- alpha-Al2O3 in R-3c, Mg on Al's site next to interstitial H, charge +2, spin 1, about C1 symmetry, nucleus: Al with 6 O at 1.83 to 2.01 Å, 1.99 Å from the atom with the most spin: PBEsol on HSE06 geometries (remark: the isotropic part lacks core polarization) ²⁷Al isotropic hyperfine coupling constant -11.2 MHz, ²⁷Al dipolar hyperfine coupling b (A_∥ = a_iso + 2b) -0.33 MHz
- wurtzite aluminum nitride in P6₃mc, hexagonal, As(N), charge +3, spin 1/2, about C1 symmetry, nucleus: Al with 4 N at 1.86 to 1.91 Å, 4.97 Å from the atom with the most spin: HSE06 hybrid DFT (remark: the isotropic part lacks core polarization) ²⁷Al isotropic hyperfine coupling constant 9.21 MHz, ²⁷Al dipolar hyperfine coupling b (A_∥ = a_iso + 2b) 2.06 MHz